Calculations on AuCuSn2 in Pnnm (+2% uniaxial strain along [010]) with LDA yield a density of electronic states g(E) within roughly 0.2 eV on either side of the Fermi level of 0.330 states/eV per atom. Measurements on Fe (Im-3m) find a C11 of 241 GPa (α, 298 K) and an ordered moment of 2.175 μB (α, for Fe, 300 K, spin moment). With optB88-vdW, we obtain for bcc Fe in Im-3m a density of electronic states g(E) within roughly 0.2 eV on either side of the Fermi level of 0.948 states/eV per atom, a Fermi velocity averaged over the Fermi surface of 4.065 10⁵ m/s, a spin polarization near EF of 46.12 %, an elastic stiffness coefficient c11 of 298.7 GPa and a maximum local spin moment of 2.197 μB. With TPSS, we obtain for W7Mo in P-4m2 (-1.5% uniaxial strain along [110]) a density of electronic states g(E) within roughly 0.2 eV on either side of the Fermi level of 0.335 states/eV per atom. Calculations on trigonal VMo3N4 in P-3m1 (+2% (0001) biaxial strain, out-of-plane dimension fixed) with r2SCAN yield a density of electronic states g(E) within roughly 0.2 eV on either side of the Fermi level of 0.427 states/eV per atom, a ΔE vs. the undeformed cell of 18.48 meV per atom and an average in-plane stress (tensile positive) of 14.92 GPa. With PBE+D3(BJ), we obtain for hcp Mg in P63/mmc a density of electronic states g(E) within roughly 0.2 eV on either side of the Fermi level of 0.330 states/eV per atom and a Fermi velocity averaged over the Fermi surface of 10.65 10⁵ m/s. Calculations on orthorhombic Ag4CuPdIn2 in Pmm2 with r2SCAN yield a density of electronic states g(E) within roughly 0.2 eV on either side of the Fermi level of 0.302 states/eV per atom. With r2SCAN, we obtain for Pb in Im-3m a density of electronic states g(E) within roughly 0.2 eV on either side of the Fermi level of 0.563 states/eV per atom and a Fermi velocity averaged over the Fermi surface of 13.79 10⁵ m/s. With PBEsol, we obtain for tetragonal Fe5Co4Ni in P4/mmm a density of electronic states g(E) within roughly 0.2 eV on either side of the Fermi level of 0.977 states/eV per atom, a spin polarization near EF of -72.14 % and a maximum local spin moment of 2.709 μB.